Simulation summary

When a shorted capacitor of polar (Pca21) HfO2 (001) between Ir(110) electrodes (8 cation planes thick, fcc Ir strained to fit the film, abrupt single-domain model, polarization counted from cubic fluorite, polarized from bottom to top, with one O moved from the film's outermost layer into the electrode at the top interface, one per 79 Å², neutral cell) is calculated with RPBE on r2SCAN+rVV10 geometries (remark: the same calculation in r2SCAN+rVV10 missed its lab check; an electrode reconstructed; the defect may be spread over several sites), the reaction energy for oxygen transfer from the film into the electrode is 4.11 eV.
When a shorted metal-ferroelectric-metal structure of Pca2_1 ZrO$_2$(001) with O-terminated IrO$_2$(100) as top and bottom electrodes (8 cation planes thick, rutile IrO2 strained to fit the film, single domain, polarization counted from cubic fluorite, polarized from bottom to top, with one O moved from the film's outermost layer into the electrode at the bottom interface, one per 80 Å², neutral cell) is calculated with spin-polarized r2SCAN+rVV10 on geometries relaxed without spin (remark: the same calculation in r2SCAN+rVV10 missed its lab check; an electrode reconstructed; the film didn't stay uniform, so its phase and any polarization are only the starting ones), the reaction energy for oxygen transfer from the film into the electrode is 5.84 eV.
When a shorted Hf$_{0.5}$Zr$_{0.5}$O$_2$ FeCAP (Pca21 phase, (001) orientation) with IrAl(110) on both sides (8 cation planes thick, ordered alloy, CsCl-type IrAl strained to fit the film, abrupt single-domain model, polarization counted from cubic fluorite, polarized from bottom to top, with one O moved from the film's outermost layer into the electrode at the top interface, one per 79 Å², neutral cell) is calculated with r2SCAN+rVV10 (remark: this method missed its lab check; an electrode reconstructed; the defect may be spread over several sites), the reaction energy for oxygen transfer from the film into the electrode is 3.44 eV.
We ran PBEsol on r2SCAN+rVV10 geometries on a shorted capacitor of polar (Pca21) HfO2 (001) between Pt(110) electrodes (8 cation planes thick, fcc Pt strained to fit the film, abrupt single-domain model, polarization counted from cubic fluorite, polarized from bottom to top, with one O moved from the film's outermost layer into the electrode at the top interface, one per 79 Å², neutral cell) (remark: the same calculation in r2SCAN+rVV10 missed its lab check; the electrode is strained by up to 6.2%; an electrode reconstructed; the defect may be spread over several sites) and found that its reaction energy for oxygen transfer from the film into the electrode is 3.76 eV.